loss of one I atom from adsorbed SiClI$_3$ to the surface, forming SiClI$_2$* and I*, on Si-terminated NiSi$_2$(111) by harmonic transition-state theory on RPBE//rev-vdW-DF2 => log10 of the reverse rate constant in s⁻¹ at 300 °C, per site at unit coverages -0.2, base-10 logarithm of the reactive sticking coefficient at 300 °C -11.0